Ba1 Ca2 Cs3 I9 in P-3m1; r2SCAN+rVV10; electrons per atom (filled shells, Cs 5p) 6.0; band centre from the valence band top (filled shells, Cs 5p) -7.60 eV; electrons per atom (filled shells, Ba 5p) 6.0; band centre from the valence band top (filled shells, Ba 5p) -11.99 eV; electrons per atom (filled shells, I 5p) 5.7; band centre from the valence band top (filled shells, I 5p) -1.06 eV
Ho5Re2O12 in C2/m; DFT (r2SCAN); bulk modulus 186 GPa
Ag1 Cl6 Ir1 Mg1 in P-31c; DFT (r2SCAN); volume 22.3 Å³ per atom
Co1 Ni2 Te3 in P21/m; r2SCAN+rVV10; sizes of spin moments (with spin-orbit coupling, Co) 1.66 μB; net spin moment (with spin-orbit coupling) 1.67 μB per formula unit